Computed values

Task: estimate the DFT-HSE06 result for a (100) slab of O6TiZr2 [P42/mnm] (4.8 Å thick).
Answer: average nearest-neighbour interatomic distance 1.887 Å, film thickness measured between the outermost atomic centers 4.434 Å and minimum nearest-neighbour distance 1.808 Å